## a-InGaZnO4 model prepared by cooling at 3 K/ps, Zn atom (bonded to 5 O at 1.99 to 2.20 Å), quenched sample no. 1, free of defects
HSE06 on r2SCAN geometries results
remark: such values missed their lab check; a learned potential made the glass
⁶⁷Zn quadrupolar coupling constant C_Q: -12.6 MHz